According to PBEsol, AlNbN₂ in P3̄m1 (+2.4% biaxial strain parallel to (0001)) has a calculated band gap of 0.00 eV. According to LDA, MgZn5S6 in P3m1 has a calculated smallest direct gap of 2.235 eV. At the PBE level, Pd₃Ag₂Au in Amm2 shows a calculated band gap of 0.00 eV. At the SevenNet-0 (machine-learned potential) level, pyrochlore Y2Hf2O7 in Fd-3m (-2% uniaxial strain along [001]) shows a volume of 13.1 Å³/atom. According to vdW-DF, Ge₂Ga₂Te₅ in Cm has an energy of formation of -0.14 eV/atom. At the PET-OMat-S (machine-learned potential) level, HfZrN2 in P-6m2 shows a lowest optical phonon at the zone centre (negative if imaginary) of 145.1 cm⁻¹. At the r²SCAN level, CuScSTe in Pmm2 shows an energy of formation of -1.10 eV/atom. At the PBEsol level, rock-salt MoN shows a density of states within about 0.2 eV of the Fermi level of 0.796 states/eV per atom and a mean Fermi velocity of 6.413 10⁵ m/s. At the PET-OMat-S (machine-learned potential) level, TaZrCN in P4/mmm shows a volume of 11.7 Å³/atom. At the PW91 level, antiperovskite GaMn₃C (without spin polarization) shows a calculated band gap of 0.00 eV. According to PET-MAD-S 1.6 (machine-learned potential), SrCd2As2 in P-3m1 (+3% uniaxial strain along [1-100], other dimensions held) has an energy relative to the unstrained cell of 6.632 meV/atom and a uniaxial stress, positive in tension of 2.668 GPa. At the PBEsol level, Al₂GaPAs₂ in Cm shows an energy of formation of -0.43 eV/atom. According to PBEsol+D3(BJ), SnSi₂O₆ in C2 (in the GeSi₂O₆ lattice) has a mean electron mass of 0.51 m_e. At the rigid-ion Morse (force field) level, TiZrBa₂O₆ in P4mm (remark: doubtful) shows an elastic constant C44 of 101.2 GPa, a Poisson's ratio (Hill average) of 0.263, a longitudinal speed of sound in a polycrystal of 6.970 km/s, a transverse speed of sound in a polycrystal of 3.951 km/s and an elastic Debye temperature of 545.8 K. According to r2SCAN+rVV10, Ni2CoPtAl4 in P4/mmm (remark: doubtful: it includes the strain energy of another functional's geometry) has an energy of formation of -0.72 eV/atom. According to LDA, LuSc₂LaO₆ in R32 has a calculated smallest direct gap of 3.644 eV. According to PET-OMat-S (machine-learned potential), TaWS8 in P422 has an elastic constant C44 of 38.23 GPa. At the vdW-DF-cx level, Ti₂GeSi₃ in C2 (-4.5% biaxial strain parallel to (001)) shows a density of states within about 0.2 eV of the Fermi level of 0.372 states/eV per atom. At the PBEsol level, PtFe₂Ru in P4/mmm ((001) in-plane biaxial strain of +1%, no out-of-plane cell relaxation) shows a net moment of 0.00 μB/atom. According to SevenNet-0+D3(BJ) (machine-learned potential), In₄Se₃S in P3m1 (-2% biaxial strain parallel to (0001)) has an energy relative to the unstrained cell of 6.966 meV/atom and a mean in-plane stress, positive in tension of -2.020 GPa. At the PBE level, V in Im3̄m shows a density of states within about 0.2 eV of the Fermi level of 1.796 states/eV per atom, a mean Fermi velocity of 3.900 10⁵ m/s, a Drude plasma energy (mean over directions) of 8.084 eV and a resistivity times mean free path, ρλ (mean over directions) of 3.490 10⁻¹⁶ Ω m². In the lab, it shows a plasma energy of 5.2 eV. At the LDA level, ilmenite-type NbLiO₃ in R3̄ (remark: doubtful) shows a mean electron mass of 2.29 m_e. According to PBEsol, ZnHg₂MgTe₄ in Pmm2 (remark: without LO-TO splitting) has a top optical phonon of 270 cm-1. According to r²SCAN, InAgCs₂Cl₆ in Fm3̄m (in the Cs₂AgInBr₆ lattice) has a mean distance to the nearest neighbour of 2.891 Å and a mean distance from the Cl site to its 2 nearest neighbours of 2.766 Å.